DFT results

Calculations on Mg₈Pd₂Sn (No. 12) with r²SCAN yield a nearest neighbours (Mg–Pd) of 2.59 Å and a nearest neighbours (Mg–Sn) of 3.01 Å. Calculations on RbGdSe₂ (No. 166) with HSE yield a calculated band gap of 2.7 eV. Calculations on MgNi₂Sn (No. 194) with r²SCAN yield a formation energy of -0.2 eV/atom. Calculations on TlRuF₅ (No. 15) with r²SCAN yield a hole mass (along c) of 3.1 m_e, a hole mass (along b) of 9.1 m_e and a hole mass (normal to the bc plane) of 44 m_e. Calculations on Sr2Ca2Bi2O (I4/mmm) with r²SCAN + SOC yield a valence spin splitting of 0.00 meV, a valence spin splitting coefficient α of 0.00 eV Å, a conduction spin splitting of 0.00 meV and a conduction spin splitting coefficient α of 0.00 eV Å. With r²SCAN+rVV10, we obtain for PH4At (P4/nmm) a volume of 16 Å³/atom. Calculations on Rb₂CdNpO₆ (No. 225) with HSE yield a calculated gap of one spin of 2.92 eV. With r²SCAN, we obtain for MnPd₂Zn (No. 47) a states at the Fermi level of 0.22 per eV per atom.